GGA-PBE predicts that orthorhombic Pb2 S1 Se1 [#59] (with the lattice vectors of Sn2SSe) (remark: without LO-TO splitting) has an ω_max(Γ) of 203 1/cm.

r2SCAN meta-GGA gives rhombohedral C2 Cr1 Ta1 [#166] (spin polarisation off) an atomic volume of 9.8 Å³ per atom.